{"compound": "Ba2Ga3Bi2 intermetallic", "space_group": "C2/m", "method": "r2SCAN+rVV10", "states at Fermi level with spin-orbit coupling [per eV per atom]": 0.35}